formula; space group; system; method; result
W3Ti3C5; Cm, #8; (001) plane strained biaxially by +2.4%, remaining dimensions unchanged; PET-OMat-S (machine-learned potential); "energy difference ΔE with respect to the unstrained lattice 20.18 meV/atom; average in-plane stress (tensile positive) 11.63 GPa"
Al4Se3S; P3m1, #156; uniaxial strain ∥ [11-20]: -0.5%; PBE+D3(BJ); "energy difference ΔE with respect to the unstrained lattice 0.182 meV/atom; σ (uniaxial, tension positive) -0.450 GPa"
ZnCdGeO4; Imma, #74; ε_biax = +0.5% in the (010) plane; MACE-MPA-0 (machine-learned potential); "energy difference ΔE with respect to the unstrained lattice 0.437 meV/atom; average in-plane stress (tensile positive) 1.152 GPa"
Ge3Si5; P3m1, #156; +2.25% shear deformation between [1-100] and [0001]; CHGNet 0.3.0 (machine-learned potential); "energy difference ΔE with respect to the unstrained lattice 0.368 meV/atom; shear stress τ 0.218 GPa"
Ga3InN4; Pm, #6; uniaxial strain ∥ [010]: -2%; PET-OMAD-S (machine-learned potential); "energy difference ΔE with respect to the unstrained lattice 3.592 meV/atom; σ (uniaxial, tension positive) -4.673 GPa"
TiSiC2; P3m1, #156; ε_biax = -1.2% in the (0001) plane; RPBE; "energy difference ΔE with respect to the unstrained lattice 3.822 meV/atom; average in-plane stress (tensile positive) -3.909 GPa"
MoNbN2; P-6m2; +3.38% shear strain between [0001] and [11-20]; PET-MAD-S 1.6 (machine-learned potential); "energy difference ΔE with respect to the unstrained lattice 5.414 meV/atom; shear stress τ 4.980 GPa"
In2CuLiSe4; I-4, #82; ε_biax = -1.2% in the (001) plane; GGA-PBE; "energy difference ΔE with respect to the unstrained lattice 1.132 meV/atom; average in-plane stress (tensile positive) -0.587 GPa"